Simulation summary

crystal; symmetry; theory; remark; formation energy referenced to the F-43m phases of ScPtCuSn and ScNiCuSn [meV per atom]
Sc2NiPtCu2Sn2; P-4m2, tetragonal; PBEsol; doubtful: the cell and its end members may not have kept one structure; 1.704